compound & space group & system & method & remark & result \\
\hline
m-HfO$_{2}$ & - & Mg–In complex (Mg$_{\mathrm{Hf}}$–In$_{\mathrm{Hf}}$), charge -1, atom: O with 1 O at 1.50 Å, 1 Mg at 2.06 Å and 1 Hf at 2.21 Å, 2.1 Å from the defect & r²SCAN ΔSCF & such values missed their lab check & oxygen 1s core-electron binding energy minus its value at the same site in the defect-free lattice 1.93 eV; O 1s XPS chemical shift vs. the mean of all oxygen sites in the defect-free crystal 1.69 eV; initial-state O 1s binding-energy shift with respect to the corresponding site in the pristine crystal 1.79 eV; screening contribution to the O 1s binding-energy shift with respect to the corresponding site in the pristine crystal 0.14 eV \\
bixbyite In$_{2}$O$_{3}$ & No. 206 & substitutional Mg on the In site (Mg$_{\mathrm{In}}$), on the In site with 6 O neighbours at a mean 2.19 Å, net spin 2 μB at charge +1 and 1 μB at charge 0 & DFT (r2SCAN) & the same atoms are lower as another defect; one charge would lose its carrier to a band; from an extrapolated curve; such barriers missed their lab check, and real ones can be far lower & classical thermal barrier for electron capture from the 1D configuration-coordinate model, starting charge state +1 1.56 eV; E$_{b}$ (Marcus), electron capture, q = +1 1.87 eV \\
thermal ALD of NiAl on Al-terminated NiAl(100) from Ni(CH2CHCH2)Cp, then AlH3(N(CH3)3) & - & doses: 10 Pa for 2 s then 100 Pa for 10 s, with 5 s purges & a mean-field microkinetic model on r²SCAN+rVV10//rev-vdW-DF2 (worse than guessing on published processes) & this model missed its lab check; growth from the precursor alone may be false; the precursor already loosens a ligand as it lands; the model has no sink for the precursor's carbon, so any that stays limits growth; saturation is unsure, as dense layers rebuild the surface; the cycles deposit an excess of the co-reactant's metal; the co-reactant alone keeps depositing its own metal & net Al atom uptake per ALD cycle at 100 °C 1.3 atoms/nm²; net Ni atom uptake per ALD cycle at 100 °C 0.00 atoms/nm² \\
antiparallel bilayer of CdCl2 on GaSe with its upper layer shifted 7/12 of the cell's long diagonal from AbbA AcB stacking & - & sites lettered from the bottom, anions in capitals, strained to a common lattice, AbbA BaC is at 1/3 & r²SCAN+rVV10 & not checked against measurements & ΔE$_{stack}$ w.r.t. AbbA BaC 9.18 meV per unit cell; van der Waals gap (distance between facing atomic planes) 3.227 angstrom; Δφ (electrostatic potential in vacuum, above minus below) 58.0 mV \\
(0001) surface of α-quartz SiO$_{2}$ with 9.7 F per nm² & - & etch step (*O)SiF3 + F(g) → *O• + SiF4(g) (F• breaking the last Si-O back bond, from the Si side; once the site has reacted with 1 HF), 1.44 nm² cell & RPBE//r²SCAN+rVV10 & r2SCAN+rVV10 missed its lab check on barriers; semilocal DFT tends to lower or remove radicals' barriers & ΔE‡ relative to the adsorbed state 0.17 eV; relative energy of the transition state, with the separated reactants as zero 0.16 eV; reverse reaction barrier with the products still adsorbed 1.44 eV; max_(i<j) (E$_{j}$ − E$_{i}$) along the reaction path, including desorption 0.17 eV \\
CH2OH adsorbed on Rh(111) precovered with 1.9 (Cp) per nm² & - & 1.57 nm² cell & optB88-vdW//rev-vdW-DF2 & the same calculation in rev-vdW-DF2 missed its lab check on clean surfaces; the clean surface's cell may differ in width & ΔΔE_ads vs. clean surface (positive = weaker binding) 0.10 eV \\
gaseous BBr3(NHMe2) & - & name: tribromo(dimethylamine)boron & binary-encounter-Bethe (BEB) theory on Hartree-Fock orbitals with an ωB97M-V threshold & not checked against measurements & electron energy at which the ionization cross section peaks 67 eV \\
W in place of one Ru atom 4.4 Å below the Ru(10-11) surface & - & - & rev-vdW-DF2 & this method missed its lab check on pure metals & ΔE$_{sub}$ (W from W(s), Ru to Ru(s)) -0.27 eV \\
bare Ir(111) & - & Cl atom (bonded to Si) of intact adsorbed SiCl2, coverage 0.98 per nm² & r²SCAN ΔSCF on r²SCAN+rVV10 geometries & its lab check passed, but had no case like this; at best metastable, as a reacted form is lower & Cl 2p3/2 core-level binding energy relative to E$_{F}$ (calibrated against one experimental peak) 198.88 eV \\
Si$_{3}$H$_{8}$* → SiH$_{3}$SiH$_{2}$* + SiH$_{3}$* on silicon-terminated tetragonal MoSi$_{2}$(112) with 6.5 preadsorbed Br/nm² & - & 1.24 nm² cell & harmonic transition-state theory on rev-vdW-DF2 & this method missed its lab check on clean surfaces' barriers; the layer has a lower arrangement that the search missed; the barrier may be too high, as the path starts above the reactants' lowest state; the surface itself rearranges; the layer rearranges into a higher form than its reference, and a lower one may exist & log10 γ (reaction probability per gas-phase collision with the surface, no blocking by the layer, 300 °C) -17.9 \\
acidic Ge–O hydrolysis (cluster: Ge(OGeH$_{3}$)$_{2}$(OH)-OGeH$_{3}$, model for: GeO$_{2}$, etchant: aq. H$_{3}$O⁺) & - & 3 further explicit waters, etchant at 1 mol/L, associative path & ωB97M-V/SMD//B3LYP-D4 & this method missed its lab check; probably too high, as the hydronium must stay beside the bond & ΔG‡(25 °C, largest rise from reactants or any earlier minimum) 45.0 kJ/mol; log10 of the per-bond transition state theory rate in s⁻¹ at 25 °C in 1 M etchant 4.9; log_10 of the per-bond second-order Eyring rate constant (M⁻¹ s⁻¹) at 25 °C in the dilute limit 4.9 \\
gaseous Mo(CO)4(py)⁻ & - & doublet, anion of: tetracarbonyl(pyridine)molybdenum & ωB97X-D3(BJ) & - & Hirshfeld spin pop. per CO ligand (max) 0.24; Hirshfeld-partitioned spin population on coordinated pyridine 0.15 \\